| compound | theory | remark | energy difference between the permeation transition state and the physisorbed state [eV] |
|---|---|---|---|
| one Ar atom on free-standing monolayer 1H-MoS2 with one Mo vacancy | RPBE-D3(0) on r2SCAN+rVV10 geometries | r2SCAN+rVV10 missed its lab check on the few such cases measured; a lower site may be missing; partly strain, at r2SCAN+rVV10's lattice constant | 4.55 |